Simulation summary

ordered Mg0.5Hg0.5S0.75Se0.25 (space group R3m, #160)
functional: PET-OMAD-S (machine-learned potential)
remark: without LO-TO splitting
maximum zone-center phonon frequency (no LO-TO splitting): 354 cm-1

HfSn2ZrS8 (space group C2/m)
functional: PET-OMAD-S (machine-learned potential)
remark: without LO-TO splitting
maximum zone-center phonon frequency (no LO-TO splitting): 325 cm-1